Calculated properties

InGaZnO₄ in the amorphous state, Zn atom (bonded to 5 O; 3.03 Å from the defect) at an O vacancy holding one H (charge -1; as H on metal; the missing O was bonded to 3 In and 1 Zn; nearest metals Zn at 1.6 Å, In at 1.9 Å, In at 2.4 Å, In at 2.4 Å and Ga at 3.5 Å) by LAK on r²SCAN geometries (remark: such values missed their lab check; a learned potential made the glass; metals trap two of the electrons, and in HSE06 such forms are almost never as stable as charge +1) → ⁶⁷Zn NQCC (C_Q) 15.7 MHz
amorphous In-Zn oxide (In:Zn = 1:3), Zn atom (bonded to 4 O; 3.31 Å from the defect) at interstitial H (charge -1; as H on metal; nearest metals Zn at 1.7 Å, Zn at 1.7 Å, Zn at 2.9 Å, In at 2.9 Å and Zn at 3.1 Å) by DFT-r2SCAN (remark: such values missed their lab check; a learned potential made the glass; usually not the lowest form at this charge) → ⁶⁷Zn NQCC (C_Q) 18.8 MHz, electric field gradient asymmetry parameter 0.77
a-InGaZnO (In:Ga:Zn = 1:3:6), Zn atom (neighbours O at 1.95, 2.03, 2.09, 2.09 and 2.21 Å; nearest metal Zn at 2.67 Å; 2.82 Å from the defect) at interstitial H (charge +1; as a hydroxyl; nearest metals Zn at 2.4 Å, Zn at 2.5 Å, Zn at 2.6 Å, Zn at 2.8 Å and Zn at 2.9 Å) by DFT-r2SCAN (remark: such values missed their lab check; a learned potential made the glass; includes a lasting rearrangement of the glass) → ⁶⁷Zn NQCC (C_Q) 2.5 MHz, electric field gradient asymmetry parameter 0.65
a-InGaZnO (In:Ga:Zn = 1:1:2), Zn atom (bonded to 4 O; 3.76 Å from the defect) at interstitial H (charge +1; as a hydroxyl; nearest metals Ga at 2.4 Å, Zn at 2.5 Å, Zn at 2.6 Å, Zn at 2.8 Å and Ga at 2.9 Å) by HSE06 on r²SCAN geometries (remark: such values missed their lab check; a learned potential made the glass) → ⁶⁷Zn NQCC (C_Q) -25.0 MHz